Computed values

Formula & Symmetry & Theory & Computed least direct gap [eV] \\
\hline
K2CrO4 & Pnma & PBE0 & 5.45 \\
Na2Be4(B2O5)(BO3)2 & P1 & r²SCAN+D4 & 5.68 \\
CrF3 & R-3c & DFT-PBE & 1.76 \\
cubic SiP2O7 & Pa-3 & HSE06+D3 & 8.11 \\